| Compound | Symmetry | Theory | Result |
|---|---|---|---|
| Sc3Ni2Zn4 | C2/m | r²SCAN | resistivity times mean free path along worst axis 31.5 ×10⁻¹⁶ Ω m² |
| intermetallic UPdIn | P-62m, no. 189 | r²SCAN | volume 22.5 Å³/atom |